- Rb2Pd3Se4 (Fddd): r²SCAN+rVV10 ΔH_f -0.81 eV atom⁻¹
- K3Mo4O13 (I4/mmm): r2SCAN meta-GGA ΔH_f -2.16 eV atom⁻¹
- Li2PtO2 (Immm): r2SCAN meta-GGA ΔH_f -1.47 eV atom⁻¹
- MgVSi2O6 (C2/c): r²SCAN+U ΔH_f -2.94 eV atom⁻¹
- Li2MnCl5 (C2/m): r²SCAN+U+rVV10 ΔH_f -1.64 eV atom⁻¹
- Y6CoBi2 (P2_1/c): r2SCAN meta-GGA ΔH_f -0.47 eV atom⁻¹
- Sc6CdZnN2 (Fm-3m): r2SCAN meta-GGA ΔH_f -1.10 eV atom⁻¹
- CaCo3V4O12 (R-3): r²SCAN+U ΔH_f -2.21 eV atom⁻¹
- Na4SnO4 (P-1): DFT (PBE) ΔH_f -1.55 eV atom⁻¹
- Nb5Se2 (I4/mmm): r2SCAN meta-GGA ΔH_f -0.52 eV atom⁻¹
- FeCrO4 (Pc): r²SCAN+U ΔH_f -1.66 eV atom⁻¹
- YCrFeGe2 (I-4m2): r2SCAN meta-GGA ΔH_f -0.44 eV atom⁻¹
- SrLaAsTe (P4/nmm): r²SCAN+rVV10 ΔH_f -1.87 eV atom⁻¹
- Ag2AlBS4 (P222_1): r2SCAN meta-GGA ΔH_f -0.60 eV atom⁻¹
- BaAlGeH (P3m1): r²SCANh ΔH_f -0.66 eV atom⁻¹
- Ti9O (C2/m): DFT (PBE) ΔH_f -0.55 eV atom⁻¹